First-principles data

PBEsol gives HfTaSi2C4 [P3m1] a softest optical mode frequency at q = 0 (negative if unstable) of 51.88 cm⁻¹.
PBEsol predicts that Ti_{Sc} in Sc4MoAl3 [#139] (12.5% Ti doping) (remark: doubtful: the average over energy may be far from the value at the Fermi level itself, and can even change the other way) has a DOS within ~0.4 eV of E_F of 0.542 states/eV per atom.
r2SCAN+rVV10 predicts that the ZrNiGe(001) surface [#62] (film 3.6 angstroms in thickness) has a WF of 3.55 eV.
r2SCAN+SOC gives In_{Al} in Ca2AlGeP [#2] (substitution level 1/6) a calculated largest spacing between adjacent energy levels near the Fermi level of 0.285 eV and a calculated gap between the highest occupied and lowest unoccupied levels of 0.285 eV.
HSE06 gives the (010) surface of Sr2ZnGa2 [C2/m] (9.4 Å film) a DOS within ~0.2 eV of E_F of 0.432 states/eV per atom.
HSE06 predicts that Hf6GaBi2 [P-62m] has a DOS within ~0.4 eV of E_F of 0.275 states/eV per atom.
HSE06+D3(BJ) gives a sheet of TaSeTe [#156] (1L) a calculated E_gap of 0.00 eV.
r2SCAN+rVV10 gives the Zr2Pd3NiAl2(11-20) surface [#156] (film 10.5 angstroms in thickness) an E_surf of 2.12 J m-2.
DD-r2SCANH gives Mg3Zn4O7 [#44] a calculated largest spacing between adjacent energy levels near the Fermi level of 4.712 eV and a calculated gap between the highest occupied and lowest unoccupied levels of 4.712 eV.
HSE06 predicts that the (10-11) surface of Au2Sn3 [R-3c] (5.9 Å film) has a WF of 4.34 eV.
r²SCAN gives Ru_{Si} in SiN2 [#205] (12.5% Ru doping) a total magnetic moment per cell of 2 μ_B.
HSE06 predicts that the CsBeCl3(110) surface [#12] (film 14.0 angstroms in thickness) has an ionisation energy of 7.39 eV.
r²SCAN gives a sheet of ScSeCl [#59] (3-layer) (remark: doubtful) an effective mass of electrons of 1.83 m0.
PBEsol predicts that a (100) film of AgAl (≈9-Å-thick layer, film plane {110} in the underlying cubic frame, outermost Al exchanged for Ga) (remark: doubtful) has a DOS within ~0.2 eV of E_F of 0.371 states/eV per atom.
HSE12 gives Mo4S7Te [#156] a calculated largest spacing between adjacent energy levels near the Fermi level of 0.712 eV and a calculated gap between the highest occupied and lowest unoccupied levels of 0.712 eV.
r²SCAN gives C_{i}^× in Hf6VSb2 [#157] (27 atoms per supercell, pure elements as reference) an E_f of -1.08 eV.
HSE06 gives K5AuCl4 [#12] a min. internuclear distance of 3.142 Å.
HSE03+SOC gives ReSeTe [#216] a calculated minimum direct energy gap of 0.727 eV.
r2SCAN+rVV10 gives the MgYNi2Si2(10-10) surface [#164] (film 10.5 angstroms in thickness) (remark: doubtful: it includes the strain energy of another functional's geometry) an E_surf of 2.28 J m-2.
r²SCAN gives the Pb3Sn2SeTe4(100) surface [#44] (film 4.5 angstroms in thickness) an ionisation energy of 4.61 eV.
r²SCAN gives a neutral Sc vacancy in Sc6Al2CO [Fm-3m] (30-atom cell) a DOS within ~0.4 eV of E_F of 0.431 states/eV per atom.
r²SCAN predicts that V_{Au}^× in SrAuZn2Sn [#107] (25-atom supercell) has a DOS within ~0.4 eV of E_F of 0.354 states/eV per atom.
r²SCAN gives Sn substituting for Al in Zr5AlPb2 [C2/c] (1 in 4) a DOS within ~0.4 eV of E_F of 0.851 states/eV per atom.
PET-OMAD-S (machine-learned potential) gives ScTi2PtN [#140] a G_Hill of 95.71 GPa, a VRH Young's modulus of 243.0 GPa, an elastic modulus C11 of 315.8 GPa, an elastic modulus C12 of 97.28 GPa, an elastic modulus C13 of 116.3 GPa and an elastic modulus C33 of 290.1 GPa.
PBEsol predicts that the Hf6CoPd2(010) surface [#38] (film 20.6 angstroms in thickness) has a WF of 4.26 eV.
LDA gives a (0001) film of Pt2Cu (approximately 13 Å thick, with Pd on the outermost Pt sites) a WF of 5.64 eV.
PET-MAD-S 1.6 (machine-learned potential) predicts that Cd3ZnS3Te [#6] has an E_form of -0.78 eV per atom.
r²SCAN predicts that the Zr3Ir2NiZnAl2(010) surface [#38] (film 6.1 angstroms in thickness) has a DOS within ~0.2 eV of E_F of 0.692 states/eV per atom.
r²SCAN predicts that the Hf5MnSb2(101) surface [#140] (film 7.3 angstroms in thickness) (remark: doubtful) has a WF of 3.64 eV.
HSEsol predicts that Zn substituting for Cu in Zr2CuTe4 [I41/amd] (1 in 4) has a DOS within ~0.4 eV of E_F of 0.370 states/eV per atom.
WC predicts that Sr4SbTe3 [#221] has a DOS within ~0.4 eV of E_F of 0.475 states/eV per atom.
HSE06 predicts that V_{Ga}^× (site 3 of 5) in Ga5AlAs2Sb4 [#25] (24-atom supercell) has a calculated largest spacing between adjacent energy levels near the Fermi level of 0.514 eV and a calculated gap between the highest occupied and lowest unoccupied levels of 0.000 eV.